Calculated properties

| crystal | space group | case | method | d_min(Cu–any atom) [Å] |
|---|---|---|---|---|
| Cu2Te | C2/c, No. 15 | - | DFT (PBE) | 2.509 |
| Cr2CuS4 | P2/m, No. 10 | - | DFT (PBE) | 2.414 |
| Al3Cu | C2/m, No. 12 | - | r2SCAN meta-GGA | 2.653 |
| ZrCu | Cm, No. 8 | - | DFT (PBEsol) | 2.518 |
| eta2-AlCu | C2/m | started as P-1 | DFT-LDA | 2.352 |
| CuS | C2/c, No. 15 | - | DFT (PBEsol) | 2.264 |